First-principles data

Calculations on the H interstitial (H_i) in molybdenite (MoS2) in P63/mmc with DD-RSH-CAM (remark: a charge may not be stable; not checked against measurements) yield a donor ionization energy (+/0) of 0.45 eV and an Ec − ε(0/-) of 0.22 eV.
Calculations on B-site Fe substitutional in a freestanding hexagonal BN sheet with r²SCAN+rVV10 + SOC (remark: the conduction band edge is a weakly bound state; such values missed their lab check) yield a donor ionization energy (+/0) of 5.43 eV and an Ec − ε(0/-) of 1.87 eV.